First-principles data

| crystal | space group | method | result |
|---|---|---|---|
| Rb2TiO3 | Cmce | DFT-HSE06 | calculated band gap Eg 5.62 eV |
| trigonal CsScThBTe2 | P3m1 | DFT-r2SCAN | formation energy from the elements -0.89 eV/atom |
| orthorhombic YBiO4 | Cmmm | r²SCAN+rVV10 | ρ 7.02 g/cm3; atomisation energy per atom 5.26 eV/atom |
| NaMg8Hg22RuSe32 | Cmm2 | r²SCAN+rVV10 | calculated band gap Eg 0.00 eV |